Q: What does r2SCAN+rVV10//rev-vdW-DF2 give for the reaction Zr(C2H5)Cp2Cl* → Zr(C2H4)Cp2Cl* + H* on Al-terminated D023-ZrAl3(110) (remark: the same calculation in rev-vdW-DF2 missed its lab check)?
A: The energy barrier for the surface reaction from the adsorbed initial state is 1.04 eV.

Task: estimate the hybrid DFT (HSE06) result for the (Sc_Mg + Ga_Mg) complex in periclase (magnesium oxide) (charge -1, spin 1/2, about C2v symmetry, nucleus: O with 5 Mg at 2.04 to 2.15 Å and 1 Ga at 2.19 Å, 4.54 Å from the atom with the most spin, mean of 2 alike).
Answer: ¹⁷O Fermi contact term 10.9 MHz, A_dip(¹⁷O) (A∥ = A_iso + 2A_dip) 1.00 MHz, ¹⁷O CQ -0.68 MHz, quadrupole asymmetry parameter 0.06, Voronoi spin population of the atom -0.007 electrons and s-orbital spin population in the atom's PAW sphere -0.001 electrons

Task: estimate the TASK on r2SCAN geometries result for GaN (space group P6_3mc) doped with 6.1×10²⁰ cm⁻³ of Sb replacing 1.39% of the N atoms (periodic array of neutral dopants, at the undoped r2SCAN lattice, no spin-orbit coupling) (remark: not checked against measurements).
Answer: theoretical mean energy of the Sb p level in the gap above the valence band edge 0.77 eV, theoretical bottom of the Sb p level in the gap, above the valence band edge 0.67 eV, theoretical top of the Sb p level in the gap, above the valence band edge 0.88 eV, occupancy of the Sb p level in the band gap 100 % and projected weight on Sb of the Sb p-orbital gap state 37 %

Q: What does PBEsol ΔSCF on r2SCAN+rVV10 geometries give for a Br atom (in Br2Si; bonded to Si; one of 2 alike) of reacted SiBr4 (split into Br2Si (on Co and Si) and 2 × Br (on Co and Si)) on clean Si-Co-Si trilayer-terminated CoSi2(111) (coverage 0.91 per nm²) (remark: not checked against measurements; other products may be lower)?
A: The Br 3d5/2 BE shift (after adding the work function of the surface without adsorbates, reference: Br attached to Si in SiBr4 vapor) is -2.37 eV.

Q: What does rev-vdW-DF2 give for SiF3N(CH3)2 on the Si-terminated ZrSi2(021) surface (axes c < a < b)?
A: The ΔE_ZPE,ads is 0.02 eV, the net atoms-in-molecules (AIM) charge of the adsorbate is -0.03 e, the adsorption-induced work function shift Δφ for a surface area of 0.92 nm² per adsorbate is -0.41 eV and the highest adsorbate normal-mode frequency (harmonic approximation) is 3022 1/cm.

Q: What does r2SCAN on HSE06 geometries give for the (O_i + Hf_Al) complex in alpha-aluminum oxide (charge 0, spin 1/2, about C1 symmetry, nucleus: O with 2 O at 1.88 to 2.12 Å, 2 Al at 1.89 to 1.91 Å and 1 Hf at 2.08 Å, part of the defect, 1.88 Å from the atom with the most spin) (remark: this charge is never the stable one; in a test radical the isotropic part was over 25% off the all-electron value)?
A: The ¹⁷O Fermi contact term is -130 MHz and the A_dip(¹⁷O) (A∥ = A_iso + 2A_dip) is -69.4 MHz.

Task: estimate the RPBE on rescaled r2SCAN geometries result for a substrate-free layer, 1.14 nm thick, parallel to the (110) plane of tungsten disilicide (#139) (5 atomic layers, with 5.6 Cl atoms/nm² adsorbed in an ordered layer on the top face, 300 K, current along [1-10]) (remark: not checked against measurements).
Answer: width-normalised ballistic conductance for a chemical potential shift of -0.2 eV 5.24 G₀/nm, width-normalised ballistic conductance for a chemical potential shift of -0.1 eV 5.81 G₀/nm, width-normalised ballistic conductance for a chemical potential shift of +0.1 eV 5.75 G₀/nm and width-normalised ballistic conductance for a chemical potential shift of +0.2 eV 6.15 G₀/nm

Task: estimate the optB88-vdW//rev-vdW-DF2 result for the reaction SiH2I2* → SiHI2* + H* on Ru/Si-terminated CsCl-type RuSi(110) precovered with 2.1 tmm per nm² (0.97 nm² cell, tmm: trimethylenemethane) (remark: not checked against measurements; the surface itself rearranges; the layer rearranges into a higher form than its reference, and a lower one may exist; it may split as it lands).
Answer: reaction energy for separately adsorbed reactants and products -1.01 eV

Task: estimate the TASK result for H_i in the interface region of Al2O3 on In-terminated InAs(001) (7.1 Å into the InAs from interface 1, the upper cation-terminated (001) face of InAs against Al2O3, bonded to 1 As at charge +1, bonded to 1 In at charge -1) (remark: one site in one model; shallow levels aren't counted).
Answer: q (E_VBM ≤ EF ≤ E_CBM, InAs) 1 e

Task: estimate the HSE06 on r2SCAN+rVV10 geometries result for (Si,Ti)-codoped HfO2 in the non-polar Pbcn phase, with Si on 3.12% and Ti on 3.12% of cation sites (stress-free, one quasi-random Hf30SiTiO64 cell) (remark: not checked against measurements).
Answer: theoretical E_gap (counting any defect levels) 5.2 eV

Q: What does HSE06 on r2SCAN geometries give for a Ga atom (with a share of the trapped electrons; neighbours O at 1.87, 1.89 and 1.90 Å; nearest metal Ga at 2.60 Å; 1.55 Å from the defect) at an O vacancy with one H 2.1 Å away (charge -1; as H on metal; the missing O was bonded to 1 In and 2 Ga; the metals nearest to the vacant site are Ga at 1.6 Å, Ga at 1.6 Å, In at 2.3 Å, Ga at 3.5 Å and Ga at 3.8 Å) in amorphous InGaZnO_x (In/Ga/Zn molar ratio 2/3/1) (remark: such values missed their lab check; a learned potential made the glass; metals trap two of the electrons, and in HSE06 such forms are almost never as stable as charge +1)?
A: The C_Q(⁷¹Ga) is -7.9 MHz and the η (EFG) is 0.58.

Q: What does r2SCAN+rVV10 give for a ZnCl2/PtS2 bilayer with CdI2-type ZnCl2 over PtS2, antiparallel, in AbC AcB stacking (sites lettered from the bottom, anions in capitals, strained to a common lattice) (remark: not checked against measurements)?
A: The E_VBM − E_vac (top-side vacuum, k at 0.25 of Γ→K) is -6.460 eV, the proportion of the valence-band-edge state localised in layer 1 from the bottom is 97 %, the proportion of the valence-band-edge state localised in layer 2 from the bottom is 3 %, the energy of the conduction band bottom at 0.46 of the Γ-to-M distance, measured from the vacuum level above is -4.449 eV, the CBM weight on layer 1 from the bottom is 99 % and the CBM weight on layer 2 from the bottom is 1 %.

Task: estimate the r2SCAN+rVV10 result for the band of the bend of OH bonded to Si (mixed with the Si-O stretch of OH bonded to Si; motion of the slab's own bonds; one mode per cell) at the reacting site before the step O-H* + Ir(EtCp)(cod) → O-Ir(cod)* + EtCpH (cod = 1,5-cyclooctadiene) on (101)-oriented alpha-cristobalite SiO2 with 4.9 Q3 Si-OH surface sites per nm² (1.6 nm² cell).
Answer: contribution of the assigned motion to the band 61 %

Task: estimate the DFT (r2SCAN) result for an O atom (bonded to 4 Zn; 2.78 Å from the defect) at interstitial H (charge -1; as H on metal; nearest metals Zn at 1.6 Å, In at 1.9 Å, Zn at 2.1 Å, Zn at 2.6 Å and Zn at 3.2 Å) in amorphous oxide of In and Zn in the atomic ratio 1:2 (remark: such values missed their lab check; a learned potential made the glass; usually not the lowest form at this charge).
Answer: ¹⁷O C_Q 1.86 MHz and η (EFG) 0.73

Q: What does rev-vdW-DF2 give for the band of the symmetric Ti-F stretch of F bonded to three Ti (mixed with the motion of the slab's own bonds; the lower in wavenumber of 2 such; 11 modes per cell) on TiN(111), with a full layer of F in the places of the next N (0.9 nm² cell) (remark: an idealized termination)?
A: The mean internuclear distance r of the bonds taking part in the stretch is 2.140 Å.

Task: estimate the harmonic transition-state theory on RPBE//rev-vdW-DF2 result for the reaction TiCpCl3* → TiCpCl2* + Cl* on Si-terminated C54-TiSi2(111) precovered with 13.9 H per nm² (1.36 nm² cell) (remark: the surface itself rearranges; may include a further rebuilding of the surface; may be too fast, as any rise to the separated fragments isn't counted).
Answer: log10 of the probability of reaction per impinging gas molecule at 300 °C, provided the layer does not block it -20.6